First-principles data

Crystal, Space group, Method, Remark, Energy of mixing from LaAlSe2 and LaAlS2 in the Pmn21 structure [meV/atom]
Al2La2Se3S, #6, PET-OMat-S (machine-learned potential), doubtful: the cell and its end members may not have kept one structure, 7.568
AlLaSeS, #6, PBEsol, doubtful: the cell and its end members may not have kept one structure, 17.09